{"compound": "bare Cu(111)", "system": "ordered monolayer of the phosphonic acid C12H27O3P (R-PO(OH)2 → RPO3* + H2, R = dodecyl), 5.21 molecules per nm², 2 per cell", "method": "BEEF-vdW on rev-vdW-DF2 geometries", "remark": "this kind of calculation missed its lab check; such changes were mostly too negative; includes a rearrangement of the surface; without spin, though the layer may be magnetic", "work function difference (coated minus uncoated) [eV]": -0.38}